compound, case, method, remark, C_Q(¹¹⁵In) [MHz]
non-crystalline InGaZnO4 formed by cooling at 3 kelvin per picosecond, "In atom (bonded to 5 O; 3.82 Å from the defect) at an O vacancy (charge 0; the missing O was bonded to 1 In, 1 Ga and 2 Zn; nearest metals Ga at 1.5 Å, Zn at 1.5 Å, In at 2.2 Å, Zn at 2.5 Å and Zn at 3.6 Å)", LAK on r2SCAN geometries, "such values missed their lab check, which had only other elements; a learned potential made the glass", -109